Simulation summary

amorphous InGaZnO4 of low density (5.53 g/cm³), Ga atom (neighbours O at 1.83, 1.85 and 1.87 Å; H at 1.60 Å; nearest metal Zn at 2.89 Å; 1.6 Å from the defect) at an O vacancy holding one H (charge +1; as H on metal; the missing O was bonded to 1 In and 2 Ga; nearest metals Ga at 1.7 Å, In at 2.2 Å, Ga at 2.5 Å, Zn at 3.0 Å and Ga at 3.5 Å); r²SCAN ΔSCF (remark: not checked against measurements; a learned potential made the glass; without the cell's charged background, about 0.2 eV higher per unit of positive charge); Ga 2p chemical shift in binding energy, referenced to the average of all Ga sites in the defect-free film 0.10 eV
α-quartz SiO2(0001) with 9.7 geminal silanols per nm², after adsorbing 0.7 HF per nm², removal of one surface atom as H2O(g), 1.44 nm² cell; rev-vdW-DF2//r²SCAN+rVV10 (remark: not checked against measurements; an upper bound); removal energy at the easiest site found, with any ligands taken from the surface 0.65 eV